First-principles data

Formula	Space group	System	Functional	Remark	Result	experimental value
zinc-blende NbN	F-43m	(110) surface, 8.4 Å film	LDA	-	work function Φ 4.49 eV	NbN (phase not stated): work function 3.92 eV
TiNbAl6	C2/m	neutral Al vacancy (next to 8 Al, 3 Nb and 1 Ti), 24-atom cell, from the pure elements	r2SCAN+rVV10	-	formation enthalpy 3.06 eV	-
ordered Ba0.5Sr0.5TiO3	R3m, #160	Fe_Ti center (site 2 of 2), 1 in 8	HSE06	-	calculated ε(lowest unoccupied) − ε(highest occupied) 0.000 eV; net spin magnetisation per cell 4 Bohr magnetons; largest on-site spin moment 3.561 Bohr magnetons	-
HfO2	Pbca	(001) surface, 5.1 Å film	optB88-vdW	-	ionization energy 7.69 eV	-
In3Al5GaN9	P3	far pair	PW91	-	calculated largest energy gap near the Fermi level 0.580 eV; calculated ε(lowest unoccupied) − ε(highest occupied) 0.580 eV	-
SiS2	Pa-3	(001) surface, 8.5 Å film	HSE06	doubtful: the cells may differ in a second way, such as a distortion that only some of them made, so their differences needn't come from the stated change	calculated minimum direct band gap 2.365 eV	-
Al3 As1 In3 P5	Cm, #8	-	PBEsol	doubtful	average electron effective mass 0.22 m0	-
Ga1 N3 Sc2 (10-10) surface	P-3m1, #164	10.8 Å film	RPBE	-	electron affinity χ 3.02 eV	-